Calculated properties

Compound, Symmetry, Method, Remark, Result
monoclinic RbKBi2F8, C2/m, r2SCAN meta-GGA, doubtful: two programs disagree under PBEsol, mean atomic volume 18 Å3/atom
tetragonal CeNi2B2C, I4/mmm, r²SCAN-L, -, DOS within ~0.2 eV of EF 1.046 states/eV per atom